Simulation summary

Formula	Space group	Case	Method	Result
AgPd(SO4)2	C2/m	at 300 K	r²SCAN	wavenumber below which vibrational modes carry 50% of the heat current 62 cm⁻¹
Sr4Mg6F19	I23	at 300 K	r²SCAN	wavenumber below which vibrational modes carry 50% of the heat current 49 cm⁻¹; wavenumber below which vibrational modes carry 90% of the heat current 343 cm⁻¹
LiHSeO3 (lithium hydrogen selenite)	P212121	at T = 300 K	r²SCAN	wavenumber below which vibrational modes carry 50% of the heat current 45 cm⁻¹
α-quartz-type FePO4	P3121	at 300 K	r2SCAN+U	wavenumber below which vibrational modes carry 90% of the heat current 135 cm⁻¹